crystal, space group, system, theory, result
K2TiS3, C2/c, no spin, PBE, formation energy from the elements -1.39 eV/atom
NiPtSi, "Pnma, orthorhombic", no spin, r2SCAN, ρ 12.39 g/cc; atomisation energy per atom 5.63 eV/atom; total DOS at the Fermi energy 0.16 per eV per atom
Au2CuIn3Lu3, "P-62m, hexagonal", -, r2SCAN, atomic volume 21.0 Å³/atom
Li2O4Rb2Si, "P-1, triclinic", -, r2SCAN, ρ 3.60 g/cc; E_compound − E_competing phases -18 meV/atom; atomisation energy per atom 4.69 eV/atom